r2SCAN meta-GGA predicts that zincblende gallium nitride (space group F$\bar{4}$3m) has an average electron effective mass of 0.17 m_e. In the lab, it shows an electron mass of 0.15 m_e (zincblende, band edge).

DFT (PBEsol) predicts that ordered Cd$_{0.25}$Mg$_{0.75}$Se (space group Cm) has an average electron effective mass of 0.16 m_e.

r2SCAN meta-GGA predicts that CdZnSeS (space group Pmm2) ((1,1) superlattice) has an average electron effective mass of 0.13 m_e.

PBEsol+D3(BJ) gives ordered InP$_{0.5}$As$_{0.5}$ (space group P$\bar{4}$m2) (remark: doubtful: the gap is so narrow that the bands may be inverted) an average electron effective mass of 0.02 m_e.

DFT (PBEsol) predicts that Mg$_2$CdZnSe$_2$S$_2$ (space group Cm) ((4,4) superlattice) (remark: doubtful) has an average electron effective mass of 0.25 m_e.

r2SCAN meta-GGA gives Ag$_2$AlInTe$_4$ (space group P222$_1$) ((2,2) superlattice) an average electron effective mass of 0.11 m_e.